DFT results

With DFT-PBEsol, we obtain for TiNi$_{3}$Zn$_{2}$ [P4/mmm] a bulk modulus of 169 GPa. Calculations on MgZn$_{4}$S$_{4}$Te [R3m] with DFT-PBEsol yield a bulk modulus of 66 GPa. With PET-OMat-S (machine-learned potential), we obtain for Rb$_{2}$ZrSb$_{2}$ [Ibam] a bulk modulus of 15 GPa. With PET-OMat-S (machine-learned potential), we obtain for Fe5Sn [C2/m] a bulk modulus of 132 GPa.